First-principles data

Y2Rh3IrP4 (P-4m2)
functional: DFT (r2SCAN)
CIE 1976 lightness: 73
CIE a*: 0.00
b*: 3
C*: 3

La2Cu6P5 (I4/mmm)
functional: DFT (r2SCAN)
CIE 1976 lightness: 69
CIE a*: 0.00
b*: -1
C*: 1

PdAu8Sn2 (Immm)
functional: DFT (r2SCAN)
CIE 1976 lightness: 85
CIE a*: 0.00
b*: 6
C*: 6

SrAg2Al10 (Fmmm)
functional: DFT (r2SCAN)
CIE 1976 lightness: 90
CIE a*: 0.00
b*: 0.00
C*: 0.00